Simulation summary

Calculations on an O atom (bonded to 2 In and 1 Ga; 2.58 Å from the defect) at interstitial H (charge -1; as H on metal; nearest metals In at 1.8 Å, Ga at 2.0 Å, Ga at 2.6 Å, Zn at 2.8 Å and In at 3.4 Å) in amorphous mixed oxide of indium, gallium and zinc in the atomic proportions 5:1:3 with LAK on r2SCAN geometries (remark: such values missed their lab check; a learned potential made the glass; usually not the lowest form at this charge) yield a quadrupole coupling C_Q of ¹⁷O of 5.90 MHz.
Calculations on an O atom (bonded to 3 In and 1 Zn at 1.95 to 2.30 Å) in non-crystalline In-Zn oxide of metal composition In:Zn = 1:1 (melt-quench model no. 3, without defects) with DFT-r2SCAN (remark: such values missed their lab check; a learned potential made the glass) yield a quadrupole coupling C_Q of ¹⁷O of -1.83 MHz and a field-gradient asymmetry η of 0.49.